compound, space group, system, method, remark, result
monoclinic Co2Ge3SbO12, P21, -, r2SCAN+U, -, calculated band gap 0.99 eV
In2AlP3, I-4m2, -, r2SCAN, -, net moment 0.00 μB/atom
(01-18)-oriented rhombohedral Ga13Al14Ge2As27 surface, R3, -, r2SCAN, -, surface energy 0.95 J/m2
triclinic Ca2Cd15Al2Si6O32, P-1, -, "an optimally tuned hybrid (PBE-based, with a spin-orbit correction)", -, "calculated excess of the least direct gap over the band gap, by the optimally tuned hybrid 0.00 eV"
triclinic Pd4Sb, P-1, -, r2SCAN, -, calculated band gap 0.00 eV
monoclinic LaNiZn, C2/m, -, r2SCAN, -, calculated band gap 0.00 eV
Zn2SnSiAs4, I-4, -, HSE06, -, calculated least direct gap 1.37 eV; calculated band gap with spin-orbit coupling 1.26 eV
tetragonal SrYPd6, P4/mmm, -, r2SCAN, -, density 9.46 g/cm³; energy above competing phases 83 meV/atom; cohesive energy 4.44 eV/atom; states at Fermi level 0.44 per eV per atom
(001)-oriented tetragonal BaCaSn surface, P4/nmm, -, r2SCAN, -, ionization energy 2.22 eV
monoclinic Bi2In4S9, P21/m, "neutral S vacancy, S-rich limit", HSE06+D3, -, defect formation energy 2.04 eV
(122)-oriented triclinic HfGe8Si3Se24 surface, P1, -, r2SCAN+rVV10, perhaps lowered by a distortion, surface energy 0.57 J/m2
(301)-oriented tetragonal La2InGe2 surface, P4/mbm, -, r2SCAN+rVV10, -, work function 3.39 eV
Co3Pt, Pmma, "(001) surface, slab: large", RPBE, -, adsorption energy of O by RPBE 1.05 eV
Lu2CuAl, P4/mmm, (212) surface, r2SCAN, -, work function 3.35 eV
cubic Lu2Ni2O7, Fd-3m, element: O, r2SCAN+U, -, energy of a vacancy of O in a face -0.50 eV
(10-1)-oriented monoclinic NiIrGe2 surface, P21/c, spin polarization neglected, r2SCAN+rVV10, -, surface energy 1.84 J/m2
orthorhombic magnesium hafnate (MgHfO3), Pnma, -, r2SCAN, -, energy of formation -3.36 eV/atom
Li2CdSiSe4, I-4, -, r2SCAN, -, volume 24.3 Å³/atom
orthorhombic magnesium silicon nitride, -, -, HSE06, -, energy of formation -1.25 eV/atom
trigonal Gd6O(CO3)6(OH)4, P3, -, r2SCAN, -, calculated band gap 4.13 eV
RbK6Li5Ba5Zn6GeF36, Cm, -, G0W0 with spin-orbit coupling, -, calculated band gap 7.44 eV
Ir2Ge3, P63/mmc, "(0001) surface, slab: large", "learned potential, on a structure that it relaxed and DFT didn't", -, "adsorption energy of O by a learned potential, on a structure that it relaxed and DFT didn't 1.16 eV; adsorption energy of CO by a learned potential, on a structure that it relaxed and DFT didn't -0.64 eV; adsorption energy of O less that of CO by a learned potential, on a structure that it relaxed and DFT didn't 1.80 eV"
orthorhombic Zn5O4F2, Pmn21, -, r2SCAN, -, energy of formation -1.88 eV/atom
tetragonal Rb2Ge2Se5, I-42m, -, r2SCAN+rVV10, -, hole mass in the lightest direction 0.99 mₑ; hole mass in the heaviest direction 1.16 mₑ; distance from the holes' edge to the other spin's 0.00 eV; holes' distance to the next band at their edge 0.27 eV